r2SCAN predicts that SrPt2Al9 (space group I41/amd) has an average partial charge on strontium by Bader partitioning of 1.30 e, an average partial charge on platinum by Bader partitioning of -4.15 e and an average partial charge on aluminum by Bader partitioning of 0.78 e.
r2SCAN+rVV10 gives NaBaAsS₃ (space group P2₁/c) an average partial charge on sodium by Bader partitioning of 0.86 e, an average partial charge on barium by Bader partitioning of 1.50 e, an average partial charge on arsenic by Bader partitioning of 0.79 e and an average partial charge on sulfur by Bader partitioning of -1.05 e.